First-principles data

Compound	Symmetry	System	Functional	Volume per atom [Å^3/atom]
monoclinic ordered Hf0.5Ti0.5Se2	P2/m	-2% (100) biaxial strain	LDA	20.8